{"compound": "Ba2Fe3PdAs4", "space_group": "Ibam, #72", "system": "double counting: fixed, bands: r2scan, kelvin: 600", "method": "r2SCAN+DMFT at 600 K with a fixed double counting, paramagnetic", "paramagnet's gap by DMFT [eV]": 0.0, "paramagnet's largest lasting local moment along one axis by DMFT [μB]": 1.33, "largest instantaneous local moment along one axis by DMFT [μB]": 2.23}
{"compound": "Ti4Mo2Fe7", "space_group": "R-3m, #166", "system": "double counting: fixed, bands: pbesol, kelvin: 600", "method": "PBEsol+DMFT at 600 K with a fixed double counting, paramagnetic", "paramagnet's gap by DMFT [eV]": 0.0, "mass enhancement by DMFT": 1.88, "electronic heat capacity coefficient γ by DMFT, per formula unit [mJ/(mol K²)]": 115.2, "paramagnet's largest lasting local moment along one axis by DMFT [μB]": 0.80, "largest instantaneous local moment along one axis by DMFT [μB]": 1.97}